DFT results

At the r²SCAN level, an arsenic-for-yttrium substitution in YAG (Y₃Al₅O₁₂) (Ia3̄d) shows an unpaired electron count at charge -2 of 0.0.

According to r²SCAN+rVV10, wurtzite AlN co-doped with Zn (16.7% of cation sites) and Ti (16.7% of cation sites) ((0001) film at -2% biaxial strain, one quasi-random Al32Zn8Ti8N48 cell, lowest unconstrained path found for polarization reversal in 48 formula units) has a cell volume per cation at the saddle point of 21.70 Å³, a c/a ratio at the transition state of 1.682 and a theoretical VBM–CBM gap (at the transition state) of 1.53 eV.